Computed values

Q: What does r²SCAN give for Ba₂AgGa₃Ge₄ in #115?
A: The formation energy is -0.40 eV/atom.

Task: estimate the r²SCAN result for NpNbO₄ in #15.
Answer: formation energy -3.27 eV/atom

Q: What does r²SCAN+U+rVV10 give for CsTlCrCl₆ in #149?
A: The formation energy is -1.41 eV/atom.

Task: estimate the r²SCAN result for Pd2PtAu2 in C2/m.
Answer: formation energy 0.01 eV/atom

Task: estimate the r²SCAN result for Ba₂MoN₃ in #2.
Answer: formation energy -1.04 eV/atom

Q: What does r²SCAN give for BaMgCoGa₂ in #123?
A: The formation energy is -0.25 eV/atom.

Task: estimate the r²SCAN result for Ag₅BS₄ in #59.
Answer: formation energy -0.20 eV/atom

Q: What does r²SCAN give for ZrRh₄Zn₂Al in #123?
A: The formation energy is -0.86 eV/atom.

Task: estimate the r²SCAN result for CaLa4Ir in P21/m.
Answer: formation energy -0.29 eV/atom

Q: What does r²SCAN give for Mg₇Ag₂In in #156?
A: The formation energy is -0.06 eV/atom.

Q: What does r²SCAN give for Ti₂CdC in #194?
A: The formation energy is -0.63 eV/atom.

Task: estimate the r²SCAN+rVV10 result for TlCaInCl₆ in #163.
Answer: formation energy -1.85 eV/atom